Simulation summary

formula & symmetry & case & method & remark & result & lab value \\
\hline
Σ3 [11̄0] asymmetric tilt grain boundary with (551̄)/(117) boundary planes in fcc Au & - & - & RPBE & the same calculation in r2SCAN missed its lab check; sensitive to the k-points & grain boundary formation energy 0.188 J m-2 & - \\
bare Mo(110) surface & - & B atom (in B2H5; bonded to 3 H and B, and to 2 Mo of the surface) of reacted B2H6 (split into B2H5 (on Mo) and H (on Mo)), surface concentration Γ = 0.89 nm⁻² & r²SCAN+rVV10 & other products may be lower & B-H bond length (min) 1.20 Å; B-H bond length (max) 1.40 Å; d_B-B 1.82 Å; shortest B–Mo_surf bond distance 2.29 Å; max. B-Mo bond length (adsorbate-substrate) 2.46 Å; z coordinate relative to the highest non-hydrogen atom of the slab without adsorbate 2.0 Å & - \\
ferroelectric LiNbO3 & R3c & interstitial P & DD-RSH-CAM & this charge state isn't settled & nearest-neighbor P-O distance (charge state +5) 1.52 Å; nearest-neighbor P-O distance (charge state +3) 1.56 Å; nearest-neighbor P-O distance (charge state +2) 1.55 Å; nearest-neighbor P-O distance (charge state -2) 1.72 Å & - \\
B2 CoAl & Pm-3m & - & RPA@PBEsol//rev-vdW-DF2 & not checked against measurements; counts from a ferromagnet, for which the RPA is doubtful & formation energy -0.57 eV per atom & formation enthalpy -26.4 kcal/mol (CsCl type) \\
V_O in a-In-Ga-Zn-O (In:Ga:Zn = 3:1:1) & - & site-averaged & r²SCAN + transition-state theory & a learned potential made the glass; not checked against measurements & log10 vacancy hopping rate [s⁻¹], lowest-Ea jump, charge +2, 100 °C 5.7; log10 vacancy hopping rate [s⁻¹], lowest-Ea jump, charge +2, 250 °C 7.8; log10 vacancy hopping rate [s⁻¹], lowest-Ea jump, charge +2, 400 °C 9.0 & - \\
low-density amorphous InGaZnO₄ (4.75 g/cm³) & - & O atom (neighbours In at 2.16 Å (which has 5 O), Zn at 2.18 Å (4 O), In at 2.24 Å (5 O), In at 2.26 Å (6 O)), sample from quench run 1, no defects, structurally rearranged to lower energy, line broadening of 1 eV, absolute energy scale set by the measured peak of ZnO & r²SCAN with a full core hole & such values missed their lab check; a learned potential made the glass & O K-edge absorption onset at a cross section of 0.25 Mb 531.04 eV; O K-edge XAS intensity-weighted average energy (IWAE, 528–548 eV) 538.02 eV; O K-edge XAS peak position (1st of 3 peaks) 532.4 eV; E_peak (O K-edge XAS, 2nd of 3 peaks) 537.8 eV; energy position of peak 3 of 3 in the O K-edge absorption spectrum 544.3 eV & - \\
O vacancy with added H and F near the interface of amorphous SiO₂ on amorphous InGaZnO₄ & - & 0.8 angstroms inside the InGaZnO₄ (amorphous) from interface 1 & DFT (r2SCAN) & one site in one model; this method missed its lab check & O–H interatomic distance, q = +2 0.993 Å; oxygen–hydrogen harmonic stretching wavenumber, charge state +2 3247 cm^-1; anharmonic O-H stretch wavenumber, charge state +2 2937 cm^-1; harmonic O–D stretching frequency, charge state +2 2364 cm^-1; ν_anh(O-D), charge +2 2202 cm^-1 & - \\
clean TiN(100) & - & reaction Hf(NEtMe)4 → Hf(NEtMe)3* + NEtMe* (dissociative adsorption), in-plane supercell area 1.16 nm² & r²SCAN+rVV10 & this method missed its lab check on barriers; crowded by its periodic images & ETS relative to separated reactants -1.79 eV; reverse barrier height Eb,rev 0.62 eV & - \\
Si0.5Ge0.5(100)-(2×1), with one H on each dimer atom & - & etch step (*Ge)2(*SiH)GeH + HF(g) → (*Ge)2(*SiH)GeF + H2(g) (HF replacing H), 1.22 nm² cell & r²SCAN+rVV10 & this method missed its lab check on barriers; a lower path may exist; one random arrangement of the alloy & activation energy Ea, referenced to the adsorbed state 1.47 eV; transition state energy with respect to the separated reactants 1.24 eV; barrier for the reverse step, starting from the adsorbed products 1.68 eV; maximum energy climb along the path through desorption, from any state to a later one 1.47 eV & - \\
pristine W(110) & - & reaction Hf(OtBu)4 → C16H35HfO4* + H* (by C-H scission; Hf(OtBu)4 = tetrakis(tert-butoxo)hafnium) at a full inhibitor layer of butylphosphonic acid (bound by BuPO3H2 → PC4H10O3* + ½ H2; 5.4 per nm²), 1.48 nm² periodic slab, gas held at 10 Pa & transition-state theory on optB88-vdW//r²SCAN+rVV10 & not checked against measurements; a surface atom is drawn up, over an unknown barrier; from a constrained structure, not a true saddle; the final products' energy is unknown; with estimated vibrations & log₁₀ of the net reaction rate per surface site (s⁻¹) at 150 °C, side reactions ignored -86.1; log₁₀ of the net reaction rate per surface site (s⁻¹) at 250 °C, side reactions ignored -71.1; log₁₀ of the net reaction rate per surface site (s⁻¹) at 350 °C, side reactions ignored -60.8 & - \\
gas-phase reaction BCl2(NEtMe) → BCl2(NHMe) + C2H4 & - & - & ωB97M-V//PBE0-D3(BJ) & not checked against measurements & one-step enthalpy of the transition state relative to the reactants at 298 K 343.8 kJ/mol; one-step free-energy barrier, ΔG‡, at T = 298 K and p = 1 bar 340 kJ/mol; one-step free-energy barrier, ΔG‡, at T = 500 K and p = 1 bar 338 kJ/mol; one-step free-energy barrier, ΔG‡, at T = 700 K and p = 1 bar 335 kJ/mol & - \\
bond cleavage in C₂H₂* yielding CHC* + H* on ε-TaN(101̄1) terminated by N atoms & - & - & rev-vdW-DF2 & this method missed its lab check & Ea from the adsorbed reactant 1.29 eV; TS energy vs. gas-phase reactant -2.34 eV & - \\
cassiterite (SnO₂) & - & vacancy-assisted diffusion of substitutional W on Sn sites, path: the lowest for long-range travel along one line, charge -2 & DFT (r2SCAN) & not checked against measurements & migration barrier Em 3.99 eV; migration volume (positive if pressure raises the barrier) 1.3 Å3; rate of change of the diffusion barrier with equibiaxial tensile strain in the (001) plane -59 meV/%; lowest (signed) strain coefficient of the migration energy among orientations, under uniaxial tension along [100] -118 meV/%; upper limit over orientations of the slope of hopping barrier versus tensile strain, uniaxial loading along [100] 95 meV/% & - \\
single Cu adatom on the Ta(110) surface alloy with 25 at.% Pb in the outermost layer & - & - & r²SCAN+rVV10 & the added element's arrangement is assumed & adatom–Ta bond length (shortest) at the most stable site 2.61 Å; adsorption height at the most stable site, measured from the clean surface's topmost atom 1.23 Å; Bader charge at the most stable site -0.42 e; adatom local spin magnetic moment, magnitude, by Hirshfeld analysis at the energetically most favorable site 0.00 μB & - \\
acetylacetonate adsorbates on ruthenium (101̄1) & - & 1.59 nm² cell, acac: acetylacetonate & optB88-vdW//rev-vdW-DF2 & not checked against measurements; a forced packing, past saturation & coverage-dependent average formation energy per adsorbate, θ = 4.4 nm⁻², relative to CH₄, H₂O and H₂ in the gas phase 4.34 eV & - \\
α-quartz SiO2 & P3221 & interstitial Ag, net spin 1 μB at charge 0 and 0 μB at charge -1, in a metastable form at charge -1 & HISS & one charge is never the lowest (negative U) & mass-weighted structural difference ΔQ = (Σ mi ΔR_i²)^½ between charge states 0 and -1 2.90 amu^½ Å; max. atomic displacement, 0/-1 0.27 Å & - \\
HfO₂(1̄11) (monoclinic, clean surface) & - & band of the antisymmetric C-H stretch of CH3 bonded to N (the higher in wavenumber of 2 such; one mode per cell) at the reacting site after the step SiMe3(NMe2) → SiMe3* + NMe2*, 1.3 nm² per periodic cell & DFT-PBEsol & not checked against measurements; the product may have lower forms & infrared intensity per cell for polarization perpendicular to the surface 1.5 km/mol & - \\
free-standing (001) slab of polar orthorhombic (Pca21) HfO₂ with 6 cation layers & - & P along [001], 1×2 supercell, 2 each of OH⁻ on the (+) polar surface and H⁺ on the (−) polar surface, Hf-site doping with 1 Ba plus 1 O vacancy per 52 Å² supercell, Ba in cation layer 1 counted from the (−) surface & LDA on r²SCAN+rVV10 geometries & not checked against measurements & solution energy (taking up rock-salt BaO and giving off monoclinic HfO2) -2.342 eV per Ba & - \\
gaseous SH(OEt) & - & name: ethoxohydridosulfur & ωB97M-V//ωB97X-D3(BJ) & - & ΔE_relax (cation, neutral geometry → cation geometry) -0.78 eV & - \\
La-for-Zr substitution in a metal-insulator-metal structure (TiN(111) electrodes, orthorhombic Hf₀.₅Zr₀.₅O₂, 5.6 excess O per nm²) & - & site with 7 O ligands inside the orthorhombic Hf₀.₅Zr₀.₅O₂ layer, 5.2 Å away from the electrode's last atomic plane at interface 1, areal concentration 6.3×10¹³ per cm² & LAK & one site in one model; the oxide holds a little charge at the Fermi level & formal charge state of the defect at the electrode's EF -1 e & - \\
diamond (C) & - & H interstitial, charge -1, atom: C with 1 H at 1.16 Å and 3 C at 1.47 Å, 1.2 Å from the defect & r²SCAN ΔSCF & such values missed their lab check; it made C-H's shift too negative & EB(C 1s) − EB(C 1s, perfect crystal) -3.92 eV & - \\
one Cr atom on free-standing pristine monolayer 1H-MoTe2 & - & - & rev-vdW-DF2 on r²SCAN+rVV10 geometries & the same calculation in r2SCAN+rVV10 missed its lab check; the top is a crossing of two electronic states & saddle-point energy for passing through, measured from the free-atom limit 0.16 eV & - \\
cobalt silicide CoSi₂ & Fm3̄m & Ge-for-Si substitution, chemical potentials bounded by the elemental phases or spontaneous vacancy formation, competing compounds not considered & PBEsol on r²SCAN geometries & not checked against measurements & defect formation energy of dissolved Ge, Co-rich chemical potentials, bulk Ge reference -0.12 eV; defect formation energy of dissolved Ge, Si-rich chemical potentials, bulk Ge reference 0.74 eV & - \\
gas-phase dissociative ionization e⁻ + Mo(allyl)(CO) → Mo(CO)⁺ + allyl + 2 e⁻ & - & - & B2GP-PLYP-D3(BJ)//ωB97X-D3(BJ) & not checked against measurements; a ground state's spin is unsure; spin-contaminated & thermodynamic threshold energy at 0 K 9.58 eV & - \\
Si & - & native Si interstitial, charge +1, spin 1/2, about C3v symmetry, nucleus: Si with 4 Si at 2.38 to 2.39 Å, 2.79 Å from the atom with the most spin & r²SCAN on HSE06 geometries & this charge is never the stable one & site spin magnetisation (Voronoi-cell integration) 0.013 electrons & - \\
surface reaction RhCl(PF₃)₂(ads) + BH₂(ads) → Rh(PF₃)₂(ads) + BH₂Cl(ads) on Rh(111) & - & - & r²SCAN+rVV10//rev-vdW-DF2 & this method puts whole depositions too far uphill; the slab's lower magnetic state isn't used & surface reaction energy ΔE, each adsorbate in its own cell 0.46 eV & - \\
cleavage of the Zn–O bond in the Zn(OH)(H₂O)₂–OSn(OH)₃ cluster (a model of In, Ga, Zn or Sn oxide, e.g. IGZO or ITO) by aqueous HF₂⁻ & - & microsolvated by 3 extra waters, 1 mol/L etchant, metal binds the entering ligand first & ωB97M-V/SMD//B3LYP-D4 & this method missed its lab check; includes the metal's uptake of water; the metal may hold too few waters; forms with a further bridge, which can be much lower, were left out & Gibbs free energy of the reactant complex relative to the separated reactants at 25 °C -92.0 kJ/mol; Gibbs free energy of the first transition state (Zn-F bond formation) relative to the separated reactants at 25 °C -87.1 kJ/mol; Gibbs energy change at 25 °C from the separated reactants to the first intermediate (bond uncleaved, metal bearing a new group other than water) -118.5 kJ/mol; G(TS2) − ΣG(isolated reactants) for the Zn–F bond-forming step at 25 °C -102.4 kJ/mol; G(INT2) − G(separated reactants) at 25 °C (bond intact, new non-aqua ligand on the metal) -115.2 kJ/mol; TS3 free energy vs. free reactants (Zn-O bond rupture, 25 °C) -84.7 kJ/mol & - \\
amorphous multicomponent oxide with In, Ga and Zn cations in a mole ratio of 3:1:2 & - & O atom (bonded to 1 In, 2 Ga and 1 Zn; 3.10 Å from the defect) at an O vacancy (charge 0; the missing O was bonded to 2 In and 1 Ga; nearest metals In at 1.5 Å, In at 1.6 Å, Ga at 2.9 Å, Ga at 3.1 Å and In at 3.4 Å) & DFT (r2SCAN) & not checked against measurements; a learned potential made the glass; it may ionize in a larger cell; includes a lasting rearrangement of the glass; with the core hole its sign may differ & initial-state oxygen 1s core-electron binding energy minus its mean value in the film without defects 0.22 eV; initial-state ΔBE(O 1s) vs. the same atom without the defect -0.02 eV & - \\
an O vacancy with added N near the interface of amorphous Al2O3 on amorphous InGaZnO4 & - & 2.0 Å into the amorphous Al2O3 from interface 1 & HISS & one site in one model; includes a wider rearrangement of the stack; the same calculation in HSE06 missed its lab check & +3/+2 CTL referenced to the VBM of amorphous InGaZnO₄ 2.02 eV; +2/-1 CTL referenced to the VBM of amorphous InGaZnO₄ 2.33 eV & - \\
m-phase HfO₂ (P21/c), Sc dopant at 6.25% of cation sites, O vacancies at 1.56% (charge-compensating) and 3.12% (uncompensated) of O sites & - & σ = 0, single SQS configuration, Hf₃₀Sc₂O₆₁ & HSE06 on r²SCAN+rVV10 geometries & not checked against measurements & offset of the highest occupied level from that of the polar Pca2_1 phase, aligned at the anions 0.67 eV; lowest unoccupied level relative to that of the polar Pca21 phase, aligned at the anions 0.15 eV & - \\
bare monoclinic ZrO2(001) & - & etch step HBr(g) → Br (on 2 Zr) + H (on 1 O) (HBr splitting its H-Br bond, starting over Zr and O), 1.07 nm² cell & rev-vdW-DF2//r²SCAN+rVV10 & not checked against measurements; the surface is metastable, as it has a lower form & product energy relative to the separated reactants -2.05 eV & - \\
gas-phase ligand exchange between MoOCl₄ and AlH(CH₃)₂ to form MoH(O)Cl₃ and Al(CH₃)₂Cl & - & - & ωB97X-D3(BJ) & - & new Al–Cl bond length in the second product 2.11 Å; MBO of the newly formed Al–Cl bond in product 2 1.14; net charge on Al in the second product from Hirshfeld population analysis 0.58 e & - \\